r2SCAN+rVV10 run on amorphous SiO₂ surface bearing 1.4 free OH groups per square nanometer, etch step (*O)Si(OH)3 + H2O(g) → *OH + Si(OH)4(g) (H2O breaking the last Si-O back bond; once the site has reacted with 2 H2O), Si center with Si-O distances of 1.62, 1.63, 1.63 and 1.64 Å before reaction, 1.64 Å bond cleaved, 1.45 nm² simulation cell (remark: one patch of a glass that a learned potential made; one site of one small amorphous model; the surface is metastable, as it has a lower form) finished: length of the new O-H bond in the product = 0.96 Å